HSE06 with spin–orbit coupling predicts that mobile electrons in Li2BaMg2Si2 in R-3m, rhombohedral has a Seebeck coefficient at 900 K (doping 1e+18 per cm³) of -37 μV/K, a Seebeck coefficient at 900 K (doping 1e+19 per cm³) of -45 μV/K, a Seebeck coefficient at 900 K (doping 1e+20 per cm³) of -103 μV/K and a Seebeck coefficient at 900 K (doping 1e+21 per cm³) of -82 μV/K.
HSE06 with spin–orbit coupling predicts that mobile electrons in Ba2MgO3 in C2/c, monoclinic has a Seebeck coefficient at 900 K (doping 1e+18 per cm³) of -732 μV/K, a Seebeck coefficient at 900 K (doping 1e+19 per cm³) of -534 μV/K, a Seebeck coefficient at 900 K (doping 1e+20 per cm³) of -336 μV/K and a Seebeck coefficient at 900 K (doping 1e+21 per cm³) of -146 μV/K.
r²SCAN with spin–orbit coupling predicts that holes in BaSrOTe in P4/nmm has a Seebeck coefficient at 900 K (doping 1e+18 per cm³) of 761 μV/K, a Seebeck coefficient at 900 K (doping 1e+19 per cm³) of 563 μV/K, a Seebeck coefficient at 900 K (doping 1e+20 per cm³) of 366 μV/K and a Seebeck coefficient at 900 K (doping 1e+21 per cm³) of 175 μV/K.
HSE06 with spin–orbit coupling gives p-type carriers in strontium nitride chloride in R-3m, rhombohedral (remark: The holes are so heavy that they may hop rather than move in bands, which the calculation assumes) a Seebeck coefficient at 900 K (doping 1e+18 per cm³) of 966 μV/K, a Seebeck coefficient at 900 K (doping 1e+19 per cm³) of 768 μV/K, a Seebeck coefficient at 900 K (doping 1e+20 per cm³) of 570 μV/K and a Seebeck coefficient at 900 K (doping 1e+21 per cm³) of 371 μV/K.